Relaxed structures from a DFT study of these cases:
- (1-ethyl-1,4-cyclohexadiene)(ethylbenzene)ruthenium adsorbed on amorphous Si2N2O with 1.7 NH2, 3.4 OH and 3.4 NH per nm²
- the reaction O-H* + Ru(PhEt)(Et-chd) → O-Ru(Et-chd)(PhEt·H)* (Ru(PhEt)(Et-chd) = (1-ethyl-1,4-cyclohexadiene)(ethylbenzene)ruthenium) on amorphous Si2N2O with 1.7 NH2, 3.4 OH and 3.4 NH per nm²
- the reaction O-H* + Ru(PhEt)(Et-chd) → O-Ru(PhEt)(Et-chd·H)* (Ru(PhEt)(Et-chd) = (1-ethyl-1,4-cyclohexadiene)(ethylbenzene)ruthenium) on amorphous Si2N2O with 1.7 NH2, 3.4 OH and 3.4 NH per nm²
- the reaction N-H* + Ru(PhEt)(Et-chd) → N-Ru(PhEt)(Et-chd·H)* (Ru(PhEt)(Et-chd) = (1-ethyl-1,4-cyclohexadiene)(ethylbenzene)ruthenium) on amorphous Si2N2O with 1.7 NH2, 3.4 OH and 3.4 NH per nm²
- the reaction N-H* + Ru(PhEt)(Et-chd) → N-Ru(Et-chd)(PhEt·H)* (Ru(PhEt)(Et-chd) = (1-ethyl-1,4-cyclohexadiene)(ethylbenzene)ruthenium) on amorphous Si2N2O with 1.7 NH2, 3.4 OH and 3.4 NH per nm²
- the reaction Ru(PhEt)(Et-chd) → Ru(PhEt)* + Et-chd (Ru(PhEt)(Et-chd) = (1-ethyl-1,4-cyclohexadiene)(ethylbenzene)ruthenium) on amorphous Si2N2O with 1.7 NH2, 3.4 OH and 3.4 NH per nm²

They can include metastable forms and reference structures, such as a clean host or a free molecule. Learned potentials proposed many of the starting structures, and made any amorphous part.

A slab (C16H46N38O18RuSi35), relaxed in r2SCAN+rVV10 with the first 43 atoms held:
154
Lattice="10.922 0 0 0.0679 10.7905 0 0 0 35" pbc="T T F"
H 0.708 9.594 6
H 10.115 7.177 6.79
N 0.896 10.101 6.853
H 7.608 5.787 6.981
H 4.85 7.588 7.139
H 3.106 3.447 7.18
H 0.412 4.178 7.15
H 6.426 8.573 7.28
H 3.903 5.499 7.486
H 7.761 3.693 7.649
O 9.733 1.228 7.785
H 4.053 0.94 7.923
N 7.094 8.241 7.956
Si 10.594 10.637 7.956
N 2.712 3.195 8.079
Si 4.576 6.609 8.206
Si 7.427 6.565 8.23
Si 10.137 7.73 8.165
N 9.49 9.339 8.226
N 7.232 0.273 8.261
Si 1.631 9.395 8.302
H 3.095 9.39 8.338
N 7.762 3.068 8.436
Si 1.142 3.917 8.402
H 6.286 0.528 8.525
Si 8.35 1.5 8.583
N 0.922 7.84 8.628
Si 3.59 1.934 8.909
Si 7.85 9.495 8.861
N 6.018 6.035 9.082
N 8.939 6.819 9.06
N 0.775 10.541 9.269
N 3.588 7.161 9.469
O 0.424 2.97 9.571
N 1.164 5.246 9.554
Si 1.85 6.815 9.665
O 4.874 2.335 9.835
O 2.588 1.441 10.069
Si 8.107 3.356 10.133
N 8.503 1.684 10.304
N 9.365 4.446 10.44
Si 9.002 6.091 10.548
Si 0.161 4.258 10.594
Si 1.456 0.442 10.608
N 7.651 9.665 10.618
Si 6.16 5.467 10.728
N 6.686 3.829 10.955
Si 3.835 7.183 11.187
Si 7.765 0.543 11.264
Si 5.565 2.567 11.293
O 10.337 6.608 11.29
N 2.103 7.259 11.346
O 2.448 10.04 11.274
N 7.521 6.314 11.378
O 4.798 5.899 11.5
N 0.423 1.041 11.88
N 6.27 1.118 11.992
O 4.387 8.387 12.134
Si 1.805 8.783 12.068
N 0.133 9.11 12.072
O 4.582 3.367 12.287
N 0.423 4.017 12.32
Si 7.956 9.22 12.332
Si 10.423 7.643 12.549
N 8.798 10.735 12.545
Si 10.466 10.614 12.684
Si 0.825 2.411 12.866
Si 8.003 6.419 13.015
N 8.824 7.919 12.97
N 2.444 2.216 13.318
N 6.641 9.346 13.446
Si 5.927 0.193 13.487
Si 3.664 3.368 13.588
Si 10.746 5.074 13.695
N 8.987 5.156 13.727
N 0.364 6.741 13.697
N 2.306 8.681 13.72
Si 3.983 8.98 13.658
N 4.312 10.686 13.774
O 3.155 4.814 14.093
O 10.892 2.143 14.261
N 6.87 6.44 14.268
O 10.738 10.467 14.31
Si 3.237 1.129 14.427
O 6.591 1.03 14.745
Si 6.443 8.079 14.699
O 6.725 3.754 14.808
Si 1.371 7.672 14.774
N 4.351 2.431 14.876
Si 7.711 5.039 14.94
N 4.771 8.175 14.923
Si 0.332 0.879 15.239
N 0.585 4.573 15.151
Si 5.996 2.41 15.382
H 4.238 7.433 15.37
N 2.012 0.711 15.541
H 0.315 3.674 15.521
Si 2.228 5.001 15.453
H 10.795 9.1 15.522
N 2.344 6.668 15.778
O 0.486 8.457 15.903
O 7.337 8.461 16.02
H 2.24 0.118 16.337
H 3.305 3.346 16.42
H 7.752 7.703 16.448
N 8.275 5.201 16.538
H 9.247 5.46 16.646
H 9.551 0.831 16.688
O 10.504 0.963 16.67
O 2.794 4.125 16.7
H 2.195 6.908 16.752
H 4.9 0.075 16.865
N 6.285 2.446 17.066
H 8.035 4.464 17.188
H 5.367 9.19 17.173
H 2.9 8.948 17.429
H 4.927 5.402 17.512
H 7.726 10.572 17.462
H 6.105 1.617 17.615
H 5.913 3.246 17.561
C 4.863 10.048 17.605
H 5.031 7.136 17.849
C 3.438 9.718 17.975
H 3.646 1.811 18.242
C 5.001 6.146 18.309
C 7.911 10.645 18.538
H 2.881 6.013 18.653
H 8.896 10.215 18.734
C 2.731 10.684 18.747
H 7.874 0.909 18.821
H 5.949 5.995 18.83
H 1.647 10.673 18.794
C 5.425 10.336 18.987
C 3.43 1.152 19.102
H 6.913 8.822 19.065
C 3.8 6.028 19.242
C 6.826 9.887 19.309
C 4.652 0.517 19.744
H 2.876 1.744 19.832
H 3.824 5.057 19.753
H 1.562 7.432 19.965
Ru 3.801 9.368 20.05
C 3.692 7.12 20.272
H 7.002 9.983 20.386
C 2.426 7.733 20.547
H 5.112 0.971 20.618
H 5.789 7.164 20.801
C 4.806 7.571 21.005
C 2.27 8.695 21.58
H 1.291 9.113 21.781
C 4.676 8.634 21.936
C 3.396 9.164 22.27
H 5.56 9.018 22.43
H 3.303 9.937 23.022

A slab (C16H46N38O18RuSi35), relaxed in r2SCAN+rVV10 with the first 43 atoms held:
154
Lattice="10.922 0 0 0.0679 10.7905 0 0 0 35" pbc="T T F"
H 0.708 9.594 6
H 10.115 7.177 6.79
N 0.896 10.101 6.853
H 7.608 5.787 6.981
H 4.85 7.588 7.139
H 3.106 3.447 7.18
H 0.412 4.178 7.15
H 6.426 8.573 7.28
H 3.903 5.499 7.486
H 7.761 3.693 7.649
O 9.733 1.228 7.785
H 4.053 0.94 7.923
N 7.094 8.241 7.956
Si 10.594 10.637 7.956
N 2.712 3.195 8.079
Si 4.576 6.609 8.206
Si 7.427 6.565 8.23
Si 10.137 7.73 8.165
N 9.49 9.339 8.226
N 7.232 0.273 8.261
Si 1.631 9.395 8.302
H 3.095 9.39 8.338
N 7.762 3.068 8.436
Si 1.142 3.917 8.402
H 6.286 0.528 8.525
Si 8.35 1.5 8.583
N 0.922 7.84 8.628
Si 3.59 1.934 8.909
Si 7.85 9.495 8.861
N 6.018 6.035 9.082
N 8.939 6.819 9.06
N 0.775 10.541 9.269
N 3.588 7.161 9.469
O 0.424 2.97 9.571
N 1.164 5.246 9.554
Si 1.85 6.815 9.665
O 4.874 2.335 9.835
O 2.588 1.441 10.069
Si 8.107 3.356 10.133
N 8.503 1.684 10.304
N 9.365 4.446 10.44
Si 9.002 6.091 10.548
Si 0.161 4.258 10.594
Si 1.458 0.441 10.608
N 7.649 9.654 10.612
Si 6.162 5.466 10.729
N 6.686 3.828 10.954
Si 3.835 7.179 11.186
Si 7.762 0.535 11.251
Si 5.566 2.566 11.292
O 10.338 6.608 11.287
N 2.103 7.259 11.346
O 2.45 10.037 11.269
N 7.523 6.308 11.389
O 4.796 5.893 11.499
N 0.433 1.042 11.887
N 6.265 1.106 11.966
O 4.392 8.381 12.132
Si 1.807 8.783 12.067
N 0.135 9.109 12.078
O 4.604 3.364 12.309
N 0.423 4.018 12.321
Si 7.959 9.209 12.326
N 8.796 10.729 12.53
Si 10.427 7.637 12.55
Si 10.462 10.616 12.676
Si 0.837 2.419 12.867
Si 8.004 6.41 13.031
N 8.828 7.912 12.975
N 2.455 2.236 13.326
N 6.641 9.339 13.434
Si 5.931 0.187 13.459
Si 3.682 3.38 13.611
Si 10.751 5.069 13.708
N 0.372 6.734 13.694
N 2.312 8.684 13.717
Si 3.989 8.979 13.652
N 8.987 5.149 13.755
N 4.317 10.688 13.758
O 3.177 4.824 14.12
O 10.909 2.155 14.267
N 6.878 6.447 14.292
O 10.702 10.483 14.307
Si 3.246 1.131 14.41
O 6.613 1.035 14.689
Si 6.446 8.092 14.713
Si 1.373 7.674 14.772
N 4.36 2.426 14.894
O 6.736 3.76 14.943
N 4.776 8.201 14.932
Si 7.722 5.055 14.989
Si 0.332 0.88 15.227
N 0.606 4.577 15.159
Si 6.006 2.369 15.404
H 4.24 7.48 15.409
H 10.778 9.123 15.42
N 2.014 0.656 15.499
Si 2.244 5.023 15.48
H 0.329 3.693 15.555
N 2.338 6.689 15.789
O 0.454 8.491 15.848
O 7.317 8.5 16.042
H 2.269 10.661 16.112
H 7.813 7.77 16.432
H 3.324 3.374 16.46
N 8.319 5.279 16.565
H 9.565 0.891 16.678
O 10.524 0.964 16.67
O 2.811 4.153 16.731
H 9.292 5.54 16.667
H 2.282 6.965 16.765
N 6.291 2.171 17.075
H 3.993 10.07 17.239
H 8.054 4.625 17.287
H 6.245 1.232 17.443
H 5.881 2.813 17.738
H 10.58 7.353 17.813
H 5.582 8.264 17.806
C 3.654 9.26 17.876
H 1.586 9.969 18.032
C 4.577 8.227 18.206
C 2.301 9.209 18.327
H 3.941 1.37 18.576
H 0.139 6.066 18.931
C 10.601 7.056 18.863
C 4.182 7.218 19.094
H 3.515 3.74 19.244
H 9.574 6.978 19.227
C 1.89 8.188 19.205
H 2.36 1.534 19.318
H 4.88 6.449 19.4
C 3.434 1.582 19.525
C 2.865 7.239 19.637
H 10.914 9.061 19.61
C 0.471 8.081 19.681
H 5.83 0.215 19.799
C 3.795 2.996 19.993
Ru 3.727 9.234 20.052
H 4.868 3.075 20.191
H 2.576 6.486 20.362
C 3.81 0.538 20.542
C 5.171 10.741 20.564
H 0.467 7.796 20.737
H 3.278 3.241 20.924
H 1.995 0.763 21.674
H 6.548 9.525 21.687
C 3.029 0.452 21.842
C 5.633 10.095 21.854
C 4.461 9.162 22.078
C 3.172 9.748 22.068
H 4.618 8.18 22.512
H 2.323 9.219 22.491
H 5.757 0.01 22.681
H 3.431 1.066 22.666

A slab (C16H46N38O18RuSi35), relaxed in r2SCAN+rVV10 with the first 43 atoms held:
154
Lattice="10.922 0 0 0.0679 10.7905 0 0 0 35" pbc="T T F"
H 0.708 9.594 6
H 10.115 7.177 6.79
N 0.896 10.101 6.853
H 7.608 5.787 6.981
H 4.85 7.588 7.139
H 3.106 3.447 7.18
H 0.412 4.178 7.15
H 6.426 8.573 7.28
H 3.903 5.499 7.486
H 7.761 3.693 7.649
O 9.733 1.228 7.785
H 4.053 0.94 7.923
N 7.094 8.241 7.956
Si 10.594 10.637 7.956
N 2.712 3.195 8.079
Si 4.576 6.609 8.206
Si 7.427 6.565 8.23
Si 10.137 7.73 8.165
N 9.49 9.339 8.226
N 7.232 0.273 8.261
Si 1.631 9.395 8.302
H 3.095 9.39 8.338
N 7.762 3.068 8.436
Si 1.142 3.917 8.402
H 6.286 0.528 8.525
Si 8.35 1.5 8.583
N 0.922 7.84 8.628
Si 3.59 1.934 8.909
Si 7.85 9.495 8.861
N 6.018 6.035 9.082
N 8.939 6.819 9.06
N 0.775 10.541 9.269
N 3.588 7.161 9.469
O 0.424 2.97 9.571
N 1.164 5.246 9.554
Si 1.85 6.815 9.665
O 4.874 2.335 9.835
O 2.588 1.441 10.069
Si 8.107 3.356 10.133
N 8.503 1.684 10.304
N 9.365 4.446 10.44
Si 9.002 6.091 10.548
Si 0.161 4.258 10.594
Si 1.457 0.441 10.608
N 7.656 9.659 10.613
Si 6.162 5.467 10.729
N 6.685 3.829 10.955
Si 3.832 7.178 11.188
Si 7.763 0.54 11.259
Si 5.564 2.566 11.293
O 10.333 6.614 11.29
N 2.101 7.259 11.346
O 2.447 10.038 11.275
N 7.524 6.314 11.385
O 4.797 5.895 11.5
N 0.424 1.04 11.883
N 6.264 1.109 11.974
O 4.382 8.377 12.142
Si 1.807 8.782 12.072
N 0.135 9.11 12.087
O 4.589 3.361 12.3
N 0.426 4.018 12.318
Si 7.956 9.212 12.323
N 8.795 10.73 12.542
Si 10.426 7.639 12.555
Si 10.462 10.617 12.686
Si 0.829 2.414 12.864
Si 8.007 6.415 13.023
N 8.827 7.919 12.987
N 2.446 2.215 13.319
N 6.63 9.335 13.419
Si 5.922 0.187 13.47
Si 3.667 3.364 13.602
Si 10.753 5.067 13.701
N 8.996 5.157 13.744
N 0.373 6.732 13.692
N 2.307 8.678 13.725
Si 3.983 8.977 13.665
N 4.307 10.681 13.769
O 3.166 4.812 14.111
O 10.888 2.155 14.255
N 6.871 6.44 14.273
O 10.72 10.486 14.321
Si 3.236 1.125 14.428
O 6.586 1.033 14.712
O 6.762 3.724 14.749
Si 6.438 8.08 14.692
Si 1.371 7.665 14.774
N 4.347 2.42 14.89
Si 7.714 5.025 14.942
N 4.773 8.181 14.94
Si 0.33 0.902 15.24
N 0.596 4.57 15.155
Si 5.995 2.418 15.364
H 4.244 7.429 15.375
H 10.88 9.183 15.431
N 2.005 0.707 15.536
Si 2.234 5 15.469
H 0.299 3.7 15.566
N 2.338 6.671 15.786
O 0.452 8.468 15.865
H 8.218 8.308 16.023
O 7.274 8.49 16.044
H 2.23 0.124 16.34
H 3.395 3.423 16.49
N 8.308 5.062 16.533
H 9.552 0.86 16.691
O 10.505 0.985 16.674
O 2.786 4.14 16.729
H 9.179 5.546 16.7
H 2.21 6.915 16.762
H 4.85 0.151 16.857
N 6.182 2.566 17.048
H 5.372 9.276 17.155
H 7.664 5.192 17.3
H 7.085 2.885 17.37
H 2.916 8.946 17.394
H 7.653 10.759 17.461
H 5.127 5.356 17.594
C 4.836 10.113 17.589
H 5.815 1.867 17.678
H 4.996 7.127 17.737
C 3.422 9.73 17.95
H 3.524 1.835 18.24
C 5.096 6.194 18.295
C 7.79 0.002 18.536
H 3.002 5.907 18.691
H 8.852 10.374 18.71
C 2.679 10.667 18.725
H 6.052 6.233 18.824
H 1.595 10.617 18.766
H 7.806 1.047 18.857
H 6.908 8.939 19.034
C 5.381 10.41 18.974
C 3.331 1.158 19.091
C 3.928 6.016 19.259
C 6.793 9.996 19.296
C 4.572 0.562 19.735
H 2.755 1.725 19.824
H 4.044 5.069 19.8
H 1.624 7.353 19.926
Ru 3.786 9.382 20.027
C 3.76 7.127 20.261
H 6.966 10.083 20.374
C 2.469 7.694 20.514
H 5.012 1.027 20.613
H 5.845 7.256 20.823
C 4.844 7.628 21.007
C 2.261 8.658 21.536
H 1.265 9.041 21.718
C 4.662 8.692 21.927
C 3.359 9.178 22.237
H 5.524 9.113 22.43
H 3.225 9.951 22.982

A slab (C16H46N38O18RuSi35), relaxed in r2SCAN+rVV10 with the first 43 atoms held:
154
Lattice="10.922 0 0 0.0679 10.7905 0 0 0 35" pbc="T T F"
H 0.708 9.594 6
H 10.115 7.177 6.79
N 0.896 10.101 6.853
H 7.608 5.787 6.981
H 4.85 7.588 7.139
H 3.106 3.447 7.18
H 0.412 4.178 7.15
H 6.426 8.573 7.28
H 3.903 5.499 7.486
H 7.761 3.693 7.649
O 9.733 1.228 7.785
H 4.053 0.94 7.923
N 7.094 8.241 7.956
Si 10.594 10.637 7.956
N 2.712 3.195 8.079
Si 4.576 6.609 8.206
Si 7.427 6.565 8.23
Si 10.137 7.73 8.165
N 9.49 9.339 8.226
N 7.232 0.273 8.261
Si 1.631 9.395 8.302
H 3.095 9.39 8.338
N 7.762 3.068 8.436
Si 1.142 3.917 8.402
H 6.286 0.528 8.525
Si 8.35 1.5 8.583
N 0.922 7.84 8.628
Si 3.59 1.934 8.909
Si 7.85 9.495 8.861
N 6.018 6.035 9.082
N 8.939 6.819 9.06
N 0.775 10.541 9.269
N 3.588 7.161 9.469
O 0.424 2.97 9.571
N 1.164 5.246 9.554
Si 1.85 6.815 9.665
O 4.874 2.335 9.835
O 2.588 1.441 10.069
Si 8.107 3.356 10.133
N 8.503 1.684 10.304
N 9.365 4.446 10.44
Si 9.002 6.091 10.548
Si 0.161 4.258 10.594
Si 1.458 0.439 10.609
N 7.655 9.662 10.61
Si 6.163 5.468 10.73
N 6.687 3.829 10.953
Si 3.831 7.175 11.188
Si 7.768 0.54 11.26
Si 5.566 2.569 11.289
O 10.337 6.61 11.288
N 2.101 7.255 11.347
O 2.449 10.033 11.272
N 7.524 6.31 11.393
O 4.797 5.893 11.499
N 0.431 1.038 11.885
N 6.267 1.114 11.976
O 4.38 8.372 12.142
Si 1.807 8.779 12.072
N 0.136 9.107 12.082
O 4.591 3.365 12.292
N 0.424 4.018 12.318
Si 7.962 9.208 12.313
N 8.799 10.727 12.539
Si 10.427 7.636 12.554
Si 10.467 10.614 12.687
Si 0.832 2.417 12.864
Si 8.013 6.41 13.036
N 8.827 7.915 12.973
N 2.45 2.226 13.326
Si 5.911 0.174 13.446
N 6.624 9.332 13.393
Si 3.681 3.367 13.6
Si 10.749 5.065 13.71
N 0.368 6.731 13.699
N 2.304 8.674 13.727
Si 3.978 8.971 13.662
N 8.988 5.147 13.751
N 4.3 10.678 13.756
O 3.189 4.815 14.112
O 10.891 2.15 14.252
N 6.891 6.453 14.309
O 10.722 10.477 14.318
Si 3.239 1.126 14.421
O 6.59 0.968 14.726
Si 6.453 8.099 14.681
O 6.786 3.699 14.816
Si 1.366 7.664 14.783
N 4.375 2.412 14.873
N 4.786 8.196 14.939
Si 7.709 5.035 14.978
N 0.622 4.558 15.143
Si 0.33 0.893 15.233
Si 6.025 2.365 15.367
H 4.26 7.449 15.388
N 2.009 0.703 15.531
Si 2.25 5.007 15.466
H 10.778 9.095 15.496
H 0.321 3.698 15.573
N 2.35 6.673 15.784
O 0.471 8.461 15.891
O 7.413 8.516 15.947
H 7.444 9.461 16.128
H 2.24 0.043 16.27
H 3.34 3.373 16.474
H 9.532 1.056 16.643
N 8.156 5.151 16.602
O 10.493 1.012 16.66
O 2.827 4.157 16.728
H 2.276 6.929 16.765
H 3.1 8.923 16.822
H 8.808 5.866 16.888
N 6.346 2.297 17.045
H 8.257 4.311 17.151
H 4.846 6.134 17.258
H 5.23 10.115 17.298
H 5.986 1.503 17.556
H 6.165 3.137 17.58
C 3.223 9.427 17.773
H 6.841 7.427 17.874
C 4.44 10.109 18.046
C 4.983 6.44 18.289
H 1.548 0 18.487
H 8.524 8.73 18.463
H 1.212 9.071 18.453
C 6.134 7.166 18.649
C 2.024 9.776 18.636
H 7.378 9.987 18.938
H 3.742 1.243 18.967
H 3.119 5.537 18.962
C 4.339 0.333 19.169
C 3.982 6.123 19.246
Ru 4.318 8.362 19.287
C 8.142 9.3 19.312
H 5.351 0.656 19.439
H 8.971 9.887 19.711
C 6.32 7.64 19.975
C 2.659 9.544 19.989
C 3.87 10.229 20.275
C 7.555 8.395 20.39
C 4.197 6.518 20.588
H 8.319 7.677 20.713
H 2.073 9.128 20.804
C 5.338 7.268 20.941
H 3.451 6.299 21.342
H 7.308 8.989 21.275
H 4.069 1.864 21.579
C 4.312 10.488 21.687
H 5.407 10.486 21.741
H 5.448 7.614 21.963
C 3.715 1.039 22.201
H 2.623 1.054 22.182
H 3.96 9.679 22.335
H 4.042 1.229 23.226

A slab (C16H46N38O18RuSi35), relaxed in r2SCAN+rVV10 with the first 43 atoms held:
154
Lattice="10.922 0 0 0.0679 10.7905 0 0 0 35" pbc="T T F"
H 0.708 9.594 6
H 10.115 7.177 6.79
N 0.896 10.101 6.853
H 7.608 5.787 6.981
H 4.85 7.588 7.139
H 3.106 3.447 7.18
H 0.412 4.178 7.15
H 6.426 8.573 7.28
H 3.903 5.499 7.486
H 7.761 3.693 7.649
O 9.733 1.228 7.785
H 4.053 0.94 7.923
N 7.094 8.241 7.956
Si 10.594 10.637 7.956
N 2.712 3.195 8.079
Si 4.576 6.609 8.206
Si 7.427 6.565 8.23
Si 10.137 7.73 8.165
N 9.49 9.339 8.226
N 7.232 0.273 8.261
Si 1.631 9.395 8.302
H 3.095 9.39 8.338
N 7.762 3.068 8.436
Si 1.142 3.917 8.402
H 6.286 0.528 8.525
Si 8.35 1.5 8.583
N 0.922 7.84 8.628
Si 3.59 1.934 8.909
Si 7.85 9.495 8.861
N 6.018 6.035 9.082
N 8.939 6.819 9.06
N 0.775 10.541 9.269
N 3.588 7.161 9.469
O 0.424 2.97 9.571
N 1.164 5.246 9.554
Si 1.85 6.815 9.665
O 4.874 2.335 9.835
O 2.588 1.441 10.069
Si 8.107 3.356 10.133
N 8.503 1.684 10.304
N 9.365 4.446 10.44
Si 9.002 6.091 10.548
Si 0.161 4.258 10.594
Si 1.458 0.441 10.607
N 7.654 9.659 10.611
Si 6.164 5.468 10.731
N 6.687 3.829 10.953
Si 3.832 7.175 11.186
Si 7.767 0.538 11.258
Si 5.567 2.568 11.29
O 10.337 6.612 11.284
N 2.101 7.257 11.345
O 2.449 10.035 11.266
N 7.525 6.307 11.395
O 4.797 5.892 11.499
N 0.435 1.042 11.889
N 6.268 1.112 11.976
O 4.387 8.376 12.133
Si 1.805 8.782 12.064
N 0.134 9.11 12.079
O 4.595 3.365 12.295
N 0.423 4.02 12.321
Si 7.96 9.206 12.317
N 8.797 10.726 12.538
Si 10.426 7.637 12.55
Si 10.465 10.617 12.681
Si 0.837 2.423 12.867
Si 8.014 6.407 13.039
N 8.828 7.913 12.975
N 2.455 2.235 13.335
Si 5.917 0.171 13.448
N 6.628 9.328 13.406
Si 3.69 3.373 13.607
Si 10.749 5.071 13.717
N 0.37 6.735 13.693
N 2.307 8.682 13.714
Si 3.981 8.973 13.651
N 8.988 5.15 13.769
N 4.304 10.68 13.75
O 3.206 4.823 14.119
O 10.904 2.158 14.263
N 6.88 6.452 14.3
O 10.715 10.489 14.313
Si 3.25 1.129 14.417
O 6.592 0.963 14.727
Si 6.441 8.09 14.695
O 6.83 3.679 14.82
Si 1.371 7.672 14.769
N 4.387 2.414 14.876
N 4.773 8.196 14.933
Si 7.695 5.054 14.994
Si 0.34 0.892 15.232
N 0.63 4.569 15.15
Si 6.04 2.362 15.37
H 4.241 7.461 15.395
H 10.788 9.12 15.43
N 2.02 0.686 15.525
H 0.357 3.685 15.548
Si 2.263 5.027 15.468
N 2.345 6.692 15.78
O 0.467 8.49 15.855
O 7.372 8.466 15.995
H 2.293 10.773 16.227
H 7.323 9.388 16.262
H 3.371 3.41 16.478
H 9.551 1.039 16.648
N 8.052 5.252 16.635
O 10.512 1 16.667
O 2.825 4.17 16.733
H 2.209 6.942 16.762
H 8.412 6.146 16.939
H 3.193 9.023 16.895
N 6.358 2.293 17.047
H 8.453 4.496 17.169
H 0.228 6.069 17.425
H 5.954 1.547 17.594
H 6.309 3.162 17.561
C 3.478 9.149 17.941
H 4.401 9.763 17.946
H 3.919 6.927 18.028
H 9.96 8.171 18.001
H 1.567 10.324 18.302
C 0.224 6.427 18.448
C 3.613 7.795 18.605
C 10.441 7.594 18.78
C 2.332 9.702 18.76
H 1.507 4.84 19.196
C 0.926 5.716 19.466
Ru 1.662 7.813 19.544
C 3.753 7.793 20.017
C 10.469 8.067 20.114
C 2.486 9.712 20.17
H 2.543 1.685 20.257
H 9.986 9.004 20.361
H 4.138 6.914 20.525
H 4.688 9.747 20.482
H 0.663 0.07 20.574
C 3.79 9.14 20.7
C 0.856 6.114 20.829
C 1.705 10.662 21.032
C 0.178 7.309 21.144
C 2.392 1.19 21.22
H 2.326 4.717 21.478
H 3.375 1.018 21.665
H 0.066 3.657 21.805
H 3.729 9.025 21.785
H 1.846 1.872 21.872
C 1.497 5.288 21.905
H 1.513 10.209 22.012
H 0.15 7.658 22.17
C 0.485 4.338 22.548
H 1.92 5.95 22.666
H 10.58 4.898 22.99
H 0.95 3.742 23.334

A slab (C16H46N38O18RuSi35), relaxed in r2SCAN+rVV10 with the first 43 atoms held:
154
Lattice="10.922 0 0 0.0679 10.7905 0 0 0 35" pbc="T T F"
H 0.708 9.594 6
H 10.115 7.177 6.79
N 0.896 10.101 6.853
H 7.608 5.787 6.981
H 4.85 7.588 7.139
H 3.106 3.447 7.18
H 0.412 4.178 7.15
H 6.426 8.573 7.28
H 3.903 5.499 7.486
H 7.761 3.693 7.649
O 9.733 1.228 7.785
H 4.053 0.94 7.923
N 7.094 8.241 7.956
Si 10.594 10.637 7.956
N 2.712 3.195 8.079
Si 4.576 6.609 8.206
Si 7.427 6.565 8.23
Si 10.137 7.73 8.165
N 9.49 9.339 8.226
N 7.232 0.273 8.261
Si 1.631 9.395 8.302
H 3.095 9.39 8.338
N 7.762 3.068 8.436
Si 1.142 3.917 8.402
H 6.286 0.528 8.525
Si 8.35 1.5 8.583
N 0.922 7.84 8.628
Si 3.59 1.934 8.909
Si 7.85 9.495 8.861
N 6.018 6.035 9.082
N 8.939 6.819 9.06
N 0.775 10.541 9.269
N 3.588 7.161 9.469
O 0.424 2.97 9.571
N 1.164 5.246 9.554
Si 1.85 6.815 9.665
O 4.874 2.335 9.835
O 2.588 1.441 10.069
Si 8.107 3.356 10.133
N 8.503 1.684 10.304
N 9.365 4.446 10.44
Si 9.002 6.091 10.548
Si 0.161 4.258 10.594
Si 1.459 0.438 10.609
N 7.658 9.657 10.609
Si 6.164 5.469 10.731
N 6.687 3.83 10.955
Si 3.831 7.175 11.189
Si 7.765 0.537 11.256
Si 5.566 2.566 11.289
O 10.334 6.616 11.286
N 2.101 7.257 11.347
O 2.45 10.035 11.275
N 7.525 6.315 11.393
O 4.797 5.892 11.5
N 0.429 1.037 11.884
N 6.263 1.106 11.965
Si 1.812 8.78 12.077
N 0.14 9.108 12.096
O 4.38 8.37 12.15
O 4.592 3.36 12.297
N 0.425 4.017 12.316
Si 7.961 9.206 12.313
N 8.798 10.725 12.536
Si 10.431 7.634 12.557
Si 10.465 10.616 12.687
Si 0.832 2.416 12.86
Si 8.01 6.413 13.037
N 8.832 7.919 12.989
N 2.449 2.219 13.323
N 6.627 9.33 13.397
Si 5.918 0.177 13.45
Si 3.676 3.364 13.601
N 8.985 5.148 13.749
Si 10.745 5.058 13.707
N 0.374 6.72 13.693
N 2.308 8.67 13.732
Si 3.984 8.97 13.673
N 4.306 10.677 13.769
O 3.174 4.811 14.109
O 10.884 2.158 14.245
N 6.896 6.462 14.311
O 10.712 10.492 14.325
Si 3.236 1.124 14.427
O 6.602 1.009 14.691
Si 6.451 8.109 14.699
O 6.729 3.736 14.812
Si 1.367 7.654 14.78
N 4.36 2.416 14.884
Si 7.707 5.031 14.975
N 4.786 8.194 14.956
N 0.608 4.556 15.147
Si 0.322 0.914 15.238
Si 6.015 2.374 15.362
H 4.266 7.433 15.385
H 10.89 9.194 15.401
N 1.999 0.709 15.533
Si 2.24 4.998 15.467
H 0.297 3.706 15.588
N 2.336 6.663 15.789
O 0.439 8.471 15.849
H 8.251 8.661 15.896
O 7.299 8.594 16.018
H 2.228 0.067 16.289
H 3.343 3.365 16.448
H 9.519 1.04 16.645
N 8.207 5.082 16.583
O 10.481 1.027 16.661
O 2.817 4.136 16.719
H 2.303 6.933 16.768
H 3.091 8.923 16.817
H 8.991 5.646 16.874
N 6.352 2.279 17.034
H 8.079 4.27 17.168
H 4.813 6.102 17.219
H 5.29 9.994 17.291
H 6.16 1.392 17.481
H 6.009 3.023 17.629
C 3.245 9.418 17.768
H 6.834 7.313 17.914
C 4.496 10.039 18.032
C 4.933 6.379 18.261
H 1.638 0.058 18.504
H 1.226 9.148 18.464
H 8.64 8.401 18.616
C 2.07 9.815 18.642
C 6.1 7.056 18.665
H 3.032 5.505 18.872
H 7.511 9.716 18.924
H 3.898 1.198 18.963
C 4.452 0.259 19.159
C 3.901 6.066 19.188
Ru 4.302 8.296 19.277
H 5.48 0.532 19.418
C 8.213 9.028 19.401
H 9.03 9.606 19.836
C 6.264 7.496 20.003
C 2.705 9.551 19.989
C 3.948 10.182 20.267
C 4.09 6.43 20.539
C 7.511 8.2 20.47
H 2.105 9.166 20.809
C 5.239 7.146 20.935
H 8.21 7.451 20.866
H 3.319 6.215 21.27
H 7.244 8.837 21.317
H 4.267 1.805 21.56
C 4.405 10.424 21.678
H 5.498 10.371 21.731
H 5.332 7.472 21.964
C 3.874 1.001 22.186
H 2.784 1.07 22.167
H 4.015 9.636 22.33
H 4.21 1.18 23.209
